Relaxed structures from a DFT study of Sc on Si's site next to interstitial F in SiC (P63mc); 4H polytype

They can include metastable forms, forms that only their symmetry keeps from distorting, and reference structures, such as a clean host or a free molecule. Many lattices were held, and may come from another functional. Learned potentials proposed many of the starting structures, and made any amorphous part.

A supercell with the defect (48 C, 1 F, 1 Sc and 47 Si atoms), relaxed in r2SCAN:
97
Lattice="9.2337 5.3311 0 -9.2337 5.3311 0 0 5.3311 10.0772" pbc="T T T"
Si -4.615 7.993 0.003
Si 1.54 7.997 0.004
F -1.367 2.915 0.946
C 1.522 2.664 1.878
C -6.158 5.327 1.881
C -3.071 5.314 1.897
C -0.01 5.312 1.896
C 3.078 5.324 1.879
C 6.159 5.331 1.885
C -4.619 7.989 1.895
C -1.54 7.99 1.891
C 1.539 7.99 1.895
C 4.624 7.996 1.874
C -0.005 10.668 1.892
C -1.536 2.673 2.343
Si -4.619 4.437 2.514
Si 1.54 4.436 2.516
Si 4.614 4.436 2.51
Si -6.162 7.102 2.507
Si -3.079 7.104 2.52
Si 0.001 7.102 2.518
Si 3.082 7.099 2.504
Si -1.538 9.768 2.521
Si 1.542 9.768 2.512
Si 0.065 1.739 2.629
Si 6.097 7.076 2.586
Si -1.542 4.52 2.669
C 1.549 4.435 4.408
C -6.163 7.099 4.396
C -3.078 7.107 4.421
C 0.005 7.107 4.42
C 3.094 7.097 4.392
C -4.613 9.772 4.402
C -1.536 9.773 4.422
C 1.542 9.77 4.403
C 4.611 9.767 4.406
C -1.537 4.483 4.514
C 6.148 7.111 4.452
C 0.028 12.437 4.48
Si 3.086 5.329 5.033
Si -4.634 7.991 5.007
Si 1.563 7.988 5.003
Si 4.609 7.998 5.05
Si -3.08 10.669 5.03
Si 0.01 10.665 5.037
Si 3.074 10.66 5.034
Si -3.105 5.335 5.051
Si 0.03 5.335 5.051
Si -7.676 7.999 5.061
Si -1.537 7.994 5.053
Si 7.701 8.005 5.081
C 0.044 5.301 6.907
C -4.666 7.981 6.875
C 1.592 7.977 6.867
C 4.614 7.996 6.926
C 6.112 10.631 6.907
C -6.149 10.66 6.924
C -3.087 10.701 6.889
C 0.01 10.702 6.889
C 3.072 10.66 6.924
C 1.546 13.33 6.935
C -1.539 7.989 6.974
C -1.538 13.328 6.953
Si -1.54 6.054 7.494
Si -3.227 8.962 7.485
Si 0.158 8.965 7.477
Si 1.55 6.221 7.553
Si -6.172 8.89 7.567
Si 3.095 8.887 7.564
Si 6.141 8.866 7.575
Si -1.539 11.546 7.557
Si -4.627 11.566 7.566
Si 1.549 11.566 7.568
Si 4.605 11.551 7.554
Si 0.014 14.199 7.578
Sc -1.535 8 9.174
C -1.54 5.936 9.337
C -3.338 9.026 9.312
C 0.285 9.042 9.28
C 1.532 6.226 9.444
C -1.537 11.534 9.449
C 4.621 11.555 9.443
C 6.139 8.844 9.464
C -6.197 8.892 9.458
C 3.124 8.888 9.456
C -4.638 11.581 9.459
C 1.565 11.588 9.46
C 0.016 14.18 9.467
Si -4.647 8.013 10.048
Si 1.57 8.016 10.044
Si 6.154 10.627 10.055
Si -6.16 10.665 10.065
Si -3.105 10.669 10.058
Si 0.034 10.671 10.051
Si 3.084 10.662 10.063
Si -1.538 13.315 10.071
Si 0.001 15.962 10.06

A supercell with the defect (48 C, 1 F, 1 Sc and 47 Si atoms), relaxed in HSE06:
97
Lattice="9.2337 5.3311 0 -9.2337 5.3311 0 0 5.3311 10.0772" pbc="T T T"
Si -4.615 7.994 0.004
Si 1.54 7.997 0.004
F -1.387 2.898 0.949
C 1.523 2.664 1.878
C -6.158 5.327 1.881
C -3.071 5.315 1.897
C -0.009 5.313 1.896
C 3.078 5.325 1.879
C 6.159 5.332 1.885
C -4.619 7.99 1.896
C -1.539 7.99 1.891
C 1.539 7.99 1.896
C 4.624 7.996 1.874
C -0.004 10.668 1.892
C -1.534 2.674 2.333
Si -4.62 4.437 2.514
Si 1.541 4.436 2.516
Si 4.615 4.436 2.51
Si -6.162 7.102 2.506
Si -3.078 7.105 2.52
Si 0.001 7.103 2.518
Si 3.083 7.1 2.505
Si -1.538 9.768 2.521
Si 1.542 9.768 2.511
Si 0.066 1.74 2.63
Si 6.098 7.077 2.591
Si -1.541 4.521 2.67
C 1.55 4.435 4.408
C -6.163 7.099 4.396
C -3.077 7.107 4.422
C 0.005 7.107 4.42
C 3.095 7.097 4.393
C -4.613 9.772 4.403
C -1.536 9.773 4.423
C 1.542 9.77 4.403
C 4.611 9.767 4.406
C -1.537 4.482 4.514
C 6.148 7.112 4.454
C 0.027 12.438 4.481
Si 3.086 5.329 5.033
Si -4.634 7.99 5.006
Si 1.563 7.988 5.002
Si -3.08 10.669 5.03
Si 0.01 10.665 5.036
Si 3.074 10.66 5.033
Si -3.106 5.335 5.051
Si 0.032 5.335 5.05
Si -7.676 7.999 5.061
Si -1.537 7.994 5.053
Si 4.609 7.998 5.051
Si 7.7 8.005 5.08
C 0.045 5.302 6.907
C -4.666 7.98 6.874
C 1.593 7.977 6.867
C 4.614 7.997 6.928
C 6.111 10.632 6.906
C -6.148 10.66 6.924
C -3.087 10.702 6.89
C 0.01 10.702 6.889
C 3.072 10.66 6.924
C 1.547 13.33 6.935
C -1.539 7.989 6.976
C -1.538 13.329 6.953
Si -1.54 6.053 7.492
Si -3.227 8.962 7.483
Si 0.157 8.964 7.475
Si 1.551 6.221 7.553
Si -6.171 8.89 7.568
Si 3.095 8.887 7.565
Si 6.142 8.867 7.576
Si -1.538 11.547 7.558
Si -4.626 11.566 7.566
Si 1.549 11.565 7.568
Si 4.605 11.551 7.554
Si 0.014 14.2 7.578
Sc -1.535 8 9.175
C -1.54 5.935 9.333
C -3.339 9.027 9.309
C 0.284 9.041 9.28
C 1.533 6.226 9.444
C -1.537 11.534 9.45
C 4.622 11.555 9.444
C 6.139 8.843 9.465
C -6.198 8.893 9.458
C 3.124 8.889 9.456
C -4.639 11.582 9.459
C 1.565 11.588 9.461
C 0.017 14.179 9.468
Si -4.649 8.014 10.047
Si 1.572 8.016 10.044
Si 6.154 10.626 10.054
Si -6.159 10.665 10.064
Si -3.107 10.671 10.057
Si 0.035 10.672 10.051
Si 3.084 10.663 10.063
Si -1.537 13.315 10.071
Si 0.002 15.961 10.059

A supercell with the defect (48 C, 1 F, 1 Sc and 47 Si atoms), relaxed in PBEsol:
97
Lattice="9.2337 5.3311 0 -9.2337 5.3311 0 0 5.3311 10.0772" pbc="T T T"
Si -4.616 7.992 0.005
Si 1.539 7.998 0.005
F -1.299 2.937 0.943
C 1.52 2.663 1.877
C -6.159 5.326 1.881
C -3.072 5.315 1.897
C -0.011 5.312 1.896
C 3.076 5.322 1.879
C 6.156 5.328 1.883
C -4.621 7.988 1.897
C -1.541 7.99 1.891
C 1.537 7.989 1.897
C 4.619 7.996 1.872
C -0.005 10.667 1.893
C -1.534 2.674 2.329
Si -4.622 4.436 2.514
Si 1.539 4.435 2.517
Si 4.612 4.435 2.51
Si -6.165 7.101 2.507
Si -3.08 7.104 2.521
Si 0 7.101 2.518
Si 3.081 7.098 2.503
Si -1.54 9.767 2.52
Si 1.541 9.767 2.512
Si 0.066 1.737 2.633
Si 6.097 7.077 2.573
Si -1.544 4.523 2.672
C 1.55 4.434 4.409
C -6.164 7.099 4.396
C -3.077 7.107 4.422
C 0.005 7.107 4.419
C 3.096 7.096 4.39
C 6.153 7.115 4.443
C -4.613 9.773 4.402
C -1.536 9.772 4.422
C 1.541 9.77 4.403
C 4.61 9.767 4.405
C -1.538 4.484 4.519
C 0.029 12.438 4.485
Si 3.086 5.329 5.034
Si -4.634 7.991 5.006
Si 1.564 7.986 5
Si 4.611 7.998 5.048
Si -3.079 10.671 5.026
Si 0.009 10.664 5.036
Si 3.073 10.66 5.035
Si -3.108 5.336 5.052
Si 0.032 5.336 5.051
Si -7.675 8 5.064
Si -1.537 7.993 5.054
Si 7.702 8.006 5.077
C 0.044 5.302 6.909
C -4.667 7.979 6.876
C 1.593 7.973 6.864
C 4.613 7.996 6.926
C 6.107 10.632 6.909
C -6.149 10.66 6.924
C -3.087 10.702 6.888
C 0.006 10.703 6.888
C 3.069 10.658 6.925
C 1.546 13.33 6.938
C -1.54 7.988 6.976
C -1.539 13.329 6.953
Si -1.542 6.058 7.492
Si -3.223 8.959 7.482
Si 0.154 8.962 7.469
Si 1.55 6.22 7.555
Si -6.171 8.891 7.569
Si 3.092 8.886 7.565
Si 6.141 8.867 7.576
Si -1.54 11.547 7.558
Si -4.626 11.565 7.567
Si 1.545 11.563 7.569
Si 4.602 11.551 7.556
Si 0.012 14.2 7.58
Sc -1.534 8.001 9.168
C -1.542 5.943 9.341
C -3.331 9.022 9.318
C 0.287 9.043 9.274
C 1.533 6.225 9.446
C 4.618 11.553 9.445
C 6.139 8.844 9.464
C -6.197 8.893 9.459
C 3.122 8.887 9.456
C -1.538 11.536 9.451
C -4.637 11.579 9.46
C 1.563 11.588 9.462
C 0.015 14.181 9.469
Si -4.65 8.009 10.049
Si 1.57 8.013 10.045
Si 6.149 10.626 10.056
Si -6.158 10.664 10.065
Si -3.103 10.671 10.061
Si 0.032 10.673 10.053
Si 3.08 10.66 10.063
Si -1.538 13.317 10.071
Si 0.004 15.963 10.063

A supercell with the defect (48 C, 1 F, 1 Sc and 47 Si atoms), relaxed in RPBE:
97
Lattice="9.2337 5.3311 0 -9.2337 5.3311 0 0 5.3311 10.0772" pbc="T T T"
Si -4.615 7.992 0.005
Si 1.539 7.997 0.005
F -1.319 2.975 0.95
C 1.521 2.663 1.876
C -6.159 5.326 1.88
C -3.071 5.314 1.898
C -0.011 5.313 1.898
C 3.076 5.322 1.878
C 6.157 5.328 1.883
C -4.621 7.987 1.897
C -1.541 7.989 1.891
C 1.538 7.989 1.897
C 4.621 7.996 1.871
C -0.005 10.666 1.892
C -1.537 2.672 2.346
Si -4.621 4.436 2.514
Si 1.539 4.435 2.517
Si 4.613 4.435 2.51
Si -6.165 7.101 2.506
Si -3.08 7.103 2.521
Si 0.001 7.101 2.519
Si 3.082 7.098 2.503
Si -1.539 9.766 2.52
Si 1.541 9.767 2.512
Si 0.066 1.736 2.631
Si 6.095 7.075 2.576
Si -1.544 4.525 2.679
C 1.55 4.434 4.408
C -6.164 7.098 4.395
C -3.078 7.108 4.421
C 0.005 7.108 4.419
C 3.097 7.096 4.39
C 6.151 7.114 4.446
C -4.612 9.772 4.402
C -1.536 9.772 4.42
C 1.541 9.77 4.403
C 4.61 9.767 4.405
C -1.537 4.486 4.524
C 0.028 12.438 4.483
Si 3.086 5.329 5.034
Si -4.634 7.99 5.004
Si 1.564 7.986 4.999
Si 4.61 7.998 5.048
Si -3.079 10.67 5.025
Si 0.009 10.664 5.034
Si 3.073 10.659 5.034
Si -3.108 5.337 5.053
Si 0.033 5.337 5.052
Si -7.675 7.999 5.063
Si -1.537 7.993 5.052
Si 7.701 8.007 5.079
C 0.047 5.301 6.91
C -4.668 7.977 6.873
C 1.594 7.972 6.863
C 4.613 7.995 6.926
C 6.106 10.631 6.909
C -6.148 10.659 6.924
C -3.086 10.703 6.887
C 0.006 10.703 6.887
C 3.069 10.658 6.924
C 1.546 13.329 6.937
C -1.54 7.987 6.971
C -1.539 13.328 6.954
Si -1.541 6.055 7.49
Si -3.226 8.96 7.479
Si 0.156 8.962 7.467
Si 1.551 6.22 7.555
Si -6.171 8.89 7.569
Si 3.092 8.886 7.565
Si 6.141 8.866 7.577
Si -1.539 11.546 7.559
Si -4.626 11.564 7.567
Si 1.546 11.563 7.569
Si 4.602 11.55 7.556
Si 0.013 14.199 7.58
Sc -1.536 7.998 9.17
C -1.541 5.937 9.341
C -3.338 9.025 9.313
C 0.291 9.044 9.272
C 1.533 6.225 9.445
C 4.619 11.554 9.445
C 6.139 8.842 9.465
C -6.198 8.893 9.458
C 3.124 8.887 9.456
C -1.538 11.533 9.451
C -4.638 11.58 9.46
C 1.564 11.588 9.461
C 0.015 14.179 9.469
Si -4.651 8.01 10.048
Si 1.572 8.014 10.044
Si 6.149 10.624 10.055
Si -6.159 10.664 10.065
Si -3.105 10.671 10.06
Si 0.034 10.673 10.053
Si 3.082 10.66 10.062
Si -1.538 13.315 10.071
Si 0.004 15.961 10.062
